DFT results

low-density a-InGaZnO4 (ρ = 5.53 g/cm³), Zn atom (bonded to 5 O at 1.92 to 2.23 Å), defect-free, quenched sample 4; r²SCAN (remark: such values missed their lab check; a learned potential made the glass); quadrupole coupling C_Q of ⁶⁷Zn -13.3 MHz; field-gradient asymmetry η 0.22
amorphous In-Zn oxide (In:Zn = 1:5), Zn atom (bonded to 5 O at 1.92 to 2.42 Å), defect-free, quenched sample 1; LAK on r2SCAN geometries (remark: such values missed their lab check; a learned potential made the glass); quadrupole coupling C_Q of ⁶⁷Zn 17.0 MHz
In-Ga-Zn oxide (amorphous, 10:1:1 metal atomic ratio), Zn atom (bonded to 4 O; to 5 O without the defect; 3.96 Å from the defect) at an O vacancy (charge 0; the missing O was bonded to 2 In and 1 Ga; nearest metals In at 1.7 Å, In at 1.8 Å, Ga at 2.2 Å, In at 3.6 Å and Zn at 3.8 Å); HSE06 on r2SCAN geometries (remark: such values missed their lab check; a learned potential made the glass; it may ionize in a larger cell); quadrupole coupling C_Q of ⁶⁷Zn 31.5 MHz
In-Ga-Zn oxide (amorphous, 2:1:1 metal atomic ratio), Zn atom (bonded to 5 O at 1.96 to 2.48 Å), defect-free, quenched sample 1; r2SCAN with semicore states (remark: such values missed their lab check; a learned potential made the glass); quadrupole coupling C_Q of ⁶⁷Zn -11.5 MHz